crystal, system, functional, remark, result
the reaction Rh(cod)(Cp)* → Rh(cyclo[CCHCHCHCH])(cod)* + H* on Rh(111) precovered with 7.6 O per nm², "1.57 nm² cell, cod: 1,5-cyclooctadiene", optB88-vdW//rev-vdW-DF2, "the same calculation in rev-vdW-DF2 missed its lab check on clean surfaces' barriers; the layer has a lower arrangement that the search missed; the layer rearranges into a higher form than its reference, and a lower one may exist; the search may have missed a lower arrangement of the layer; any barrier to entering the layer is left out", transition-state energy relative to the gas-phase reactant -0.95 eV
the reaction HCOOH* → HCOO* + H* on Mo(110) precovered with 5.3 I per nm², 1.12 nm² cell, RPBE//rev-vdW-DF2, "the layer rearranges into a higher form than its reference, and a lower one may exist; any barrier to entering the layer is left out; the top lies below the separated reactants or products", transition-state energy relative to the gas-phase reactant 0.45 eV
the reaction Ru(PhEt)(chd)* → Ru(PhEt)* + chd* on Ru(10-15) precovered with 5.9 O per nm², "1.69 nm² cell, PhEt: ethylbenzene, chd: 1,3-cyclohexadiene", rev-vdW-DF2, "this method missed its lab check on clean surfaces' barriers; the barrier may be far too high, as the path may not begin at the reactant's lowest pose; the layer rearranges into a higher form than its reference, and a lower one may exist; the search may have missed a lower arrangement of the layer; only an estimate, as no saddle converged", "transition-state energy relative to the gas-phase reactant -2.42 eV; transition-state energy relative to that on the clean surface, both referenced to the gas phase 2.59 eV"
reaction IrCp(CO)2* → IrCp(CO)* + CO* on Ir(111) precovered with 5.6 CO per nm², 1.61 nm² of surface per periodic cell, r²SCAN+rVV10//rev-vdW-DF2, the same calculation in rev-vdW-DF2 missed its lab check on clean surfaces' barriers, transition-state energy relative to the gas-phase reactant -2.87 eV
elementary step SiH3N(CH3)2* → SiH2N(CH3)2* + H* on CoSi2(111) (Si termination) with acac pre-adsorbed at 3.4 per nm², "1.49 nm² cell, acac: acetylacetonate", optB88-vdW//rev-vdW-DF2, "the same calculation in rev-vdW-DF2 missed its lab check on clean surfaces' barriers; the layer has a lower arrangement that the search missed; the surface itself rearranges; counts from the reactant's rearranged layer; the top may be too high, as its layer is in a higher form than the reactant's", transition-state energy relative to the gas-phase reactant 0.62 eV
"dissociation of adsorbed MoO2Br2 into adsorbed MoOBr2 and O on I-covered, Si-terminated tetragonal MoSi2(112) (5.6 I nm⁻²)", 1.24 nm² of surface per periodic cell, rev-vdW-DF2, "this method missed its lab check on clean surfaces' barriers; the barrier may be too high, as the path starts above the reactants' lowest state; the surface itself rearranges; the layer rearranges into a higher form than its reference, and a lower one may exist; the search may have missed a lower arrangement of the layer", "transition-state energy relative to the gas-phase reactant -1.08 eV; transition-state energy relative to that on the clean surface, both referenced to the gas phase 1.68 eV"
Ni(CH2CHCH2)2(a) → Ni(CH2CHCH2)(CH2CHCH)(a) + H(a) on Si-terminated NiSi2(111) predosed to a coverage of 15.6 Ni atoms/nm², 1.15 nm² of surface per periodic cell, RPBE//rev-vdW-DF2, "the barrier may be too low, as DFT didn't follow the whole path", transition-state energy relative to the gas-phase reactant -0.09 eV
elementary step SiHCl3* → SiCl3* + H* on NiSi(111) (Ni/Si termination) precovered with 1.9 ethylcyclopentadienyl (EtCp) per nm², 1.54 nm² of surface per periodic cell, RPBE//rev-vdW-DF2, any barrier to entering the layer is left out; the saddle is mainly another motion than the bond's breaking, transition-state energy relative to the gas-phase reactant 0.67 eV